Simulation summary

1. tetragonal LiLaTe$_{2}$ (I4$_{1}$/amd): r2SCAN+rVV10 formation energy -1.57 eV/atom
2. hexagonal SrNi$_{3}$CuZn (P-6m2): r²SCAN net magnetic moment 0.00 μB/atom
3. Mo3Ge4Si2 (I4/mmm): r²SCAN volume 14.5 Å³/atom
4. NV⁻ center in 3C-SiC with Ge at the cap site and C at the back site under (−2, −2, +2)% strain: VASP (PBE, k-mesh) zero-phonon line 1.054 eV, Huang-Rhys factor S 1.97, radiative lifetime 79.8 ns
5. GaN: the GaN(10−10) surface with 1 Ga and 4 H added, structure 77c06a: r²SCAN energy from the start -1.28 eV
6. aluminum-doped 4H-SiC with a doping concentration of 10^18.3 cm⁻³, annealed at 1200 °C after growth at 1700 °C, an anion share of 1 and a hydrogen pressure of 10^−1 bar: HSE06 defect energies in mass action (remark: hydrogen from H2 or its compound with the anion, whichever gives it the lower chemical potential) log10 of the holes per cm³ 17.26, log10 of the compensating charge per cm³ 12.62, supersaturation -0.992 eV
7. V7W3Si6 (P-62m): r²SCAN net magnetic moment 0.00 μB/atom
8. monoclinic Ac$_{2}$(AsO$_{3}$)(AsO$_{4}$) (Pm), neutral O vacancy: r²SCAN change of the net moment by a vacancy 0.00 μB